Simulation summary

crystal  space group  case  functional  result
InGaAsSb  Pm  +1.5% shear strain between [100] and [010]  GGA-PBE  E(ε) − E(0) 0.488 meV per atom; shear stress 0.380 GPa
ordered Ta0.5Nb0.5C  R-3m, rhombohedral  -1.5% biaxial strain in the (0001) plane  PET-MAD-S 1.6 (machine-learned potential)  E(ε) − E(0) 5.389 meV per atom; avg. in-plane stress (+ = tension) -5.281 GPa